Simulation summary

At the RPBE//rev-vdW-DF2 level, the NH$_{3}$ + Cl → NH$_{2}$ + HCl reaction with all species adsorbed on N/Ti-terminated TiN(100) (remark: freeing the products takes more than this barrier; a lower minimum lies just before the saddle; no saddle, and the path may rise further; a reactant or product has no intact minimum) shows a forward barrier on the proposed reaction coordinate, measured from the reactants adsorbed apart from each other of 1.88 eV.
According to r²SCAN+rVV10//rev-vdW-DF2, the reaction TiI2* + H* → TiI* + HI* on Si-terminated TiSi(210) (axes b < c < a) (remark: the same calculation in rev-vdW-DF2 missed its lab check; no saddle, and the path may rise further) has a forward barrier on the proposed reaction coordinate, measured from the reactants adsorbed apart from each other of 2.21 eV.
According to optB88-vdW//rev-vdW-DF2, H$_{2}$O* + I* → HI* + OH* on the Si-terminated IrSi(011) surface (b < a < c) (remark: the same calculation in rev-vdW-DF2 missed its lab check; a lower minimum lies just before the saddle; probably too high; no saddle, and the path may rise further) has a forward barrier on the proposed reaction coordinate, measured from the reactants adsorbed apart from each other of 0.43 eV.
At the RPBE//rev-vdW-DF2 level, MoI(ad) + H(ad) → Mo(ad) + HI(ad) on Mo(321) (remark: no saddle, and the path may rise further; the top lies below the separated reactants or products) shows a forward barrier on the proposed reaction coordinate, measured from the reactants adsorbed apart from each other of 2.09 eV.
At the r²SCAN+rVV10//rev-vdW-DF2 level, the reaction Ni(tmeda)Cl2* + SiH3* → Ni(tmeda)Cl* + SiH3Cl* on Ni/Si-terminated NiSi(111) (tmeda: tetramethylethylenediamine) (remark: the same calculation in rev-vdW-DF2 missed its lab check; no saddle, as the path falls straight to the products; further bonds break past the saddle) shows a forward barrier on the proposed reaction coordinate, measured from the reactants adsorbed apart from each other of 0.99 eV.
At the r²SCAN+rVV10//rev-vdW-DF2 level, the reaction RuH2* + H* → RuH* + H2* on Al-terminated RuAl(100) (remark: the same calculation in rev-vdW-DF2 missed its lab check; a stray imaginary mode, so a lower structure may lie near; a lower minimum lies just before the saddle; no saddle was found on the path) shows a forward barrier on the proposed reaction coordinate, measured from the reactants adsorbed apart from each other of 1.21 eV.
According to rev-vdW-DF2, the HI* + Cl* -> HCl* + I* step on the Cu(111) slab (remark: this method missed its lab check; no saddle, as the path falls straight to the products; the top lies below the separated reactants or products) has a forward barrier on the proposed reaction coordinate, measured from the reactants adsorbed apart from each other of -0.11 eV.
According to rev-vdW-DF2, the reaction TiCl* + H* → Ti* + HCl* on Si/Ti-terminated C54-TiSi2(131) (axes a < b < c) (remark: this method missed its lab check; freeing the products takes more than this barrier; no saddle, and the path may rise further; a reactant or product has no intact minimum) has a forward barrier on the proposed reaction coordinate, measured from the reactants adsorbed apart from each other of 2.11 eV.
At the optB88-vdW//rev-vdW-DF2 level, the surface reaction Ta(NH$_{2}$)Br(ads) + H(ads) → Ta(NH$_{2}$)(ads) + HBr(ads) on N-terminated ε-TaN(10$\bar{1}$1) (remark: the same calculation in rev-vdW-DF2 missed its lab check; probably too high; no saddle, and the path may rise further) shows a forward barrier on the proposed reaction coordinate, measured from the reactants adsorbed apart from each other of 3.38 eV.
At the rev-vdW-DF2 level, IrH(ad) + H(ad) → Ir(ad) + H$_{2}$(ad) on Ir(111) (remark: this method missed its lab check; probably too high; no saddle, and the path may rise further; the top lies below the separated reactants or products) shows a forward barrier on the proposed reaction coordinate, measured from the reactants adsorbed apart from each other of 1.00 eV.
According to rev-vdW-DF2, the reaction RhF6* + SiCl3* → RhF5* + SiCl3F* on Si-terminated MnP-type RhSi(011) (axes b < a < c) (remark: this method missed its lab check; no saddle, as the path falls straight to the products; further bonds break past the saddle) has a forward barrier on the proposed reaction coordinate, measured from the reactants adsorbed apart from each other of 0.82 eV.
According to RPBE//rev-vdW-DF2, the conversion of acac* and O* into CH$_{3}$C(O)CHC(CH$_{2}$)O* and OH* over Ni(111) (acac: acetylacetonate) (remark: no saddle was found on the path) has a forward barrier on the proposed reaction coordinate, measured from the reactants adsorbed apart from each other of 0.95 eV.
At the optB88-vdW//rev-vdW-DF2 level, the reaction ScCp2Cl* + H* → ScCp2* + HCl* on Al/Sc-terminated Al3Sc(111) (remark: the same calculation in rev-vdW-DF2 missed its lab check; probably too high; no saddle, and the path may rise further) shows a forward barrier on the proposed reaction coordinate, measured from the reactants adsorbed apart from each other of 2.14 eV.
At the r²SCAN+rVV10//rev-vdW-DF2 level, MoNCl$_{2}$* + H* → MoNCl* + HCl* on the Mo/N-terminated β-Mo$_{2}$N(001) surface (remark: the same calculation in rev-vdW-DF2 missed its lab check; probably too high; no saddle, and the path may rise further) shows a forward barrier on the proposed reaction coordinate, measured from the reactants adsorbed apart from each other of 2.54 eV.
According to RPBE//rev-vdW-DF2, H transfer from H$_{2}$O* to Me-amd* to form HMe-amd* and OH* on Ru(10$\bar{1}$5) (HMe-amd: N,N'-dimethylacetamidine, Me-amd: N,N'-dimethylacetamidinate) (remark: no saddle, as the path falls straight to the products) has a forward barrier on the proposed reaction coordinate, measured from the reactants adsorbed apart from each other of 0.51 eV.
At the r²SCAN+rVV10//rev-vdW-DF2 level, the surface reaction MoCl* + H* → Mo* + HCl* on the Si-terminated tetragonal MoSi$_{2}$(112) surface (remark: the same calculation in rev-vdW-DF2 missed its lab check; no saddle was found on the path) shows a forward barrier on the proposed reaction coordinate, measured from the reactants adsorbed apart from each other of 2.57 eV.
At the rev-vdW-DF2 level, the reaction Al(CH3CH(CH2)CH3)2* + Co(tmeda)Cl2* → Al(CH3CH(CH2)CH3)2Cl* + Co(tmeda)Cl* on Al/Co-terminated CoAl(110) (tmeda: tetramethylethylenediamine) (remark: this method missed its lab check; close to its periodic image, so may depend on the cell's size; no saddle, as the path falls straight to the products; the top lies below the separated reactants or products) shows a forward barrier on the proposed reaction coordinate, measured from the reactants adsorbed apart from each other of -0.48 eV.
According to RPBE//rev-vdW-DF2, the reaction RhCl(CO)$_{2}$* + H* → Rh(CO)$_{2}$* + HCl* on the Rh(211) surface (remark: probably too high; no saddle, and the path may rise further; a reactant or product has no intact minimum) has a forward barrier on the proposed reaction coordinate, measured from the reactants adsorbed apart from each other of 1.68 eV.
At the r²SCAN+rVV10//rev-vdW-DF2 level, the reaction between surface-bound PtF$_{6}$ and SiH$_{3}$ yielding PtF$_{5}$ and SiH$_{3}$F adsorbates on the Si-terminated (011) face of PtSi (axes chosen so that b < a < c) (remark: the same calculation in rev-vdW-DF2 missed its lab check; no saddle, as the path falls straight to the products; further bonds break past the saddle) shows a forward barrier on the proposed reaction coordinate, measured from the reactants adsorbed apart from each other of 0.44 eV.
At the optB88-vdW//rev-vdW-DF2 level, the reaction HfCl* + H* → Hf* + HCl* on Si-terminated HfSi(210) (axes b < c < a) (remark: the same calculation in rev-vdW-DF2 missed its lab check; freeing the products takes more than this barrier; no saddle, and the path may rise further; a reactant or product has no intact minimum) shows a forward barrier on the proposed reaction coordinate, measured from the reactants adsorbed apart from each other of 2.62 eV.
According to r²SCAN+rVV10//rev-vdW-DF2, HCl* + O* → OH* + Cl* on Mo$_{3}$Si (110), Si-terminated surface (remark: the same calculation in rev-vdW-DF2 missed its lab check; no saddle was found on the path; the top lies below the separated reactants or products) has a forward barrier on the proposed reaction coordinate, measured from the reactants adsorbed apart from each other of -0.13 eV.
At the rev-vdW-DF2 level, the H$_{2}$O + Cl → HCl + OH reaction with all species adsorbed on Al/Ir-terminated IrAl(110) (remark: this method missed its lab check; no saddle, and the path may rise further) shows a forward barrier on the proposed reaction coordinate, measured from the reactants adsorbed apart from each other of 0.87 eV.
According to rev-vdW-DF2, the reaction H2O* + O* → 2 OH* on Si-terminated CoSi2(111) (remark: this method missed its lab check; no saddle, as the path falls straight to the products; the top lies below the separated reactants or products) has a forward barrier on the proposed reaction coordinate, measured from the reactants adsorbed apart from each other of -0.20 eV.
According to RPBE//rev-vdW-DF2, the HCl* + O* -> OH* + Cl* step on the W(110) slab (remark: no saddle, as the path falls straight to the products; the top lies below the separated reactants or products) has a forward barrier on the proposed reaction coordinate, measured from the reactants adsorbed apart from each other of -0.07 eV.